First-principles data

## beta-Si3N4 (P6_3/m, hexagonal), antisite Si on the N sublattice, on the N site with 3 Si neighbours at a mean 1.73 Å, net spin 0 μB at charge +1 and 1 μB at charge 0
r²SCAN results
remark: one charge is never the lowest (negative U); such barriers missed their lab check, and real ones can be far lower
ΔEb for electron capture, q = +1 (classical, from potential energy curves along the configuration coordinate): 0.30 eV
electron capture barrier from Marcus theory (initial charge state +1): 0.10 eV

## F/Cu(111) at a coverage of 1.5 atoms/nm², recoil ejection of CuF from the surface, kick along the outward normal to the group CuF as a whole with ligands that it shared with its neighbours, which has 9 Cu-Cu and 2 F-Cu bonds to the surface and whose Cu lies 1.40 Å below the highest atom, 0.66 nm² cell at 0 K, one trajectory after a recoil of 5.423 eV
r²SCAN molecular dynamics results
remark: may be off, as the trajectory didn't conserve energy well
maximum atomic displacement in the slab as the CuF clears the surface: 0.17 Å

## hydrogenated amorphous silicon nitride (SiN:H) with 20% H (modelled as Si44N62H26), reaction Si-H + NH3 → Si-NH2 + H2 of one molecule with one Si-H bond, at one 1.49 Å bond picked for a low product, with the attacked Si bonded to 1 H and 3 N, and the leaving H to 1 Si
rev-vdW-DF2 on r²SCAN+rVV10 geometries results
remark: barely checked against measurements; the glass is a bond-switching model; probably about 0.2 eV too low, to judge by coupled cluster on molecules
ΔE‡ (relative to the separated gas molecule and glass): 1.94 eV
activation barrier ΔE‡ referenced to the molecule's most stable precursor state at the bond: 2.62 eV

## layered hexagonal GaN alloyed with Sc (41.7% of the cation sublattice), flat layers imposed, clamped to the wurtzite phase's (0001) plane at -2% biaxial strain, one quasi-random Ga28Sc20N48 cell
LDA results
remark: not checked against measurements
unit-cell dimension a: 3.237 Å
c-axis lattice constant: 4.856 Å

## cubic Mo3Al (Pm-3n, cubic), Al self-interstitial
RPBE + transition-state theory with r²SCAN vibrations results
remark: the same calculation in r2SCAN missed its lab check on diffusion in compounds
lg D of the migrating defect, D in cm² s⁻¹, 300 °C: -6.3

## La-doped wurtzite Al0.75Sc0.25N with La on 12.5% of cation sites, stress-free, one quasi-random Al30Sc12La6N48 cell
r²SCAN+rVV10 results
mean Bader charge on Al atoms: 2.48 e
mean Bader charge on La atoms: 1.81 e
mean Bader charge on Sc atoms: 1.88 e
mean Bader charge on N atoms: -2.25 e

## gas-phase dissociation XeF⁻ (in loosely held pieces) → Xe + F⁻
ωB97M-V//ωB97X-D3(BJ) results
remark: not checked against measurements
ΔE of dissociation at 0 K: 0.29 eV

## Al(CH3CH(CH2)CH3)2(acetylacetonate) adsorbed on RhAl(110) with mixed Al–Rh termination, acac: acetylacetonate
rev-vdW-DF2 results
remark: this method missed its lab check on binding energies
Gibbs adsorption energy within the harmonic approximation at 200 °C and 10 Pa: -0.14 eV
Gibbs adsorption energy within the harmonic approximation at 300 °C and 10 Pa: 0.22 eV
Gibbs adsorption energy within the harmonic approximation at 400 °C and 10 Pa: 0.58 eV

## [InF(OH)(H2O)4]⁺ in aqueous solution, octahedral, singlet
ωB97M-V/SMD//B3LYP-D4 with no outer waters results
Wiberg index for the indium–fluorine bond: 0.45
bond order between indium and coordinated OH⁻ from Wiberg analysis: 0.59
minimum In–water Wiberg bond order: 0.26
maximum In–OH₂ Wiberg bond index: 0.27

## rock salt Al0.67Sc0.33N with Ge on 6.25% of the cation sites and compensating vacancies on 2.08% of the cation sites, stress-free, one quasi-random Al28Sc16Ge3N48 cell
GGA-PBEsol results
remark: the same calculation in r2SCAN+rVV10 missed its lab check
energy referenced to the wurtzite polymorph: 47.8 meV per formula unit

## pair of neutral Y and Bi atoms in vacuum, lowest electronic state found, relative to the separate atoms
scalar-relativistic Hartree-Fock results
remark: not checked against measurements; lacks spin-orbit coupling, which matters here
pair potential V(r) at r = 1.8 Å: 16.88 eV
pair potential V(r) at r = 2 Å: 7.971 eV
pair potential V(r) at r = 2.2 Å: 3.312 eV
pair potential V(r) at r = 2.4 Å: 1.132 eV
pair potential V(r) at r = 2.6 Å: 0.327 eV

## Cl substituting for Al at the coincidence interface of RuAl(110) with Ta-terminated WC-type TaN(0001), substituting on the most compressed Al site, one solute atom per 1.51 nm², matched at 6:10 surface cells, rotated by 24.7°, TaN strained by 1.6% and -0.5%
r²SCAN results
remark: not checked against measurements; an idealized interface, with no sites tried inside the TaN
energy change on moving the solute from a substitutional site in bulk RuAl to the segregation site: -0.09 eV

## zinc-blende GeSi, Be incorporated on the Ge sublattice
DD-RSH-CAM results
remark: a further charge may be stable
most positive stable charge: 0.00 e
lowest value of q among the stable charge states: -2 e

## bare Ru(0001), surface Ru atom (bonded to H and 9 Ru, and to C of the adsorbate; 0.2 Å above the adsorbate-free surface's top heavy atom) beside the adsorbed product of the step C5H5* → C5H4* + H* (earlier: Cp is adsorbed alone), coverage 0.99 per nm²
r²SCAN on r²SCAN+rVV10 geometries results
remark: the product may have lower forms
ground-state QTAIM charge of Ru: 0.17 e
final-state partial charge on Ru from Bader analysis, including the charge of the core hole: -0.14 e

## gas-phase dissociative ionization e⁻ + SiMe3(NEtMe) → SiMe3⁺ + NEtMe + 2 e⁻
r²SCAN-D4//ωB97X-D3(BJ) results
remark: not checked against measurements
0 K thermochemical limit for the reaction: 9.95 eV

## methylated amorphous SiO2 (a model of SiOCH), with 2.8 Si-CH3 and 1.4 OH per nm², reaction O-H* + Ta(NtBu)(NMe2)3 → O-Ta(NtBu)(NMe2)2* + HNMe2 (Ta(NtBu)(NMe2)3 = (tert-butylimido)tris(dimethylamido)tantalum) at a full inhibitor layer of (dimethylamino)trimethylsilane (bound by SiMe3(NMe2) + H* → SiC3H9* + C2H7N; 0.7 per nm²), 1.45 nm² cell, gas at 10 Pa
transition-state theory on r²SCAN+rVV10 results
remark: not checked against measurements; one patch of a glass that a learned potential made; the slab may have a lower form; with estimated vibrations
log10 of the net rate per site in s⁻¹ at 150 °C, for this reaction in the absence of competing ones: -0.1
log10 of the net rate per site in s⁻¹ at 250 °C, for this reaction in the absence of competing ones: -0.7
log10 of the net rate per site in s⁻¹ at 350 °C, for this reaction in the absence of competing ones: -1.1